DFT results

[HSE06 on r2SCAN geometries] amorphous InGaZnO₄ with a low mass density of 5.24 g cm⁻³, O atom (bonded to 3 Ga at 1.87 to 1.94 Å), pristine, quenched model 7 (remark: such values missed their lab check; a learned potential made the glass): quadrupole coupling C_Q of ¹⁷O = 4.72 MHz